| Formula | System | Functional | Remark | ¹⁷O C_Q [MHz] | Electric-field-gradient (EFG) asymmetry η |
|---|---|---|---|---|---|
| a-InGaZnO$_4$ obtained at a quenching rate of 270 K ps⁻¹ | O atom (bonded to 1 In and 2 Ga; to 2 In and 1 Ga without the defect; 2.38 Å from the defect) at an O vacancy (charge +2; the missing O was bonded to 1 In and 2 Ga; nearest metals Ga at 1.6 Å, Ga at 2.1 Å, In at 2.3 Å, In at 3.3 Å and Zn at 3.6 Å) | r2SCAN | such values missed their lab check; a learned potential made the glass; includes a lasting rearrangement of the glass | 4.11 | 0.66 |